| Compound | System | Theory | Remark | Most stable defect charge state with the Fermi energy at the top of the germanium valence band [e] | q at EF = E_CBM of Ge [e] |
|---|---|---|---|---|---|
| H_i close to the Ge(110)–GeO2 boundary | 0.9 Å inside a-GeO2 from interface 2, O coordination number 1 (q = +1) and 1 (q = -1) | DFT-HSE06 | one site in one model; shallow levels aren't counted; includes a wider rearrangement of the stack; the H stays a proton, with its electrons on the stack's own atoms | 1 | -1 |
| H_i close to the Ge(001)–Al2O3 boundary | 0.3 Å into the Ge from interface 2, the lower (001) face of Ge against Al2O3, bonded to 1 O at charge +1, bonded to 1 O at charge -1 | DFT-HSE06 | one site in one model; shallow levels aren't counted; the H stays a proton, with its electrons on the stack's own atoms; its depth differs with its charge | 1 | -1 |